Computed values

Heusler MnCo2Sn, arsenic dopant on a manganese site, substitution level 1/8 by r2SCAN → substitution energy 1.32 eV
(001) Fe2Ir surface [No. 63], 4.0-Å-thick slab by PBEsol (remark: not the ground state) → theoretical band gap 0.00 eV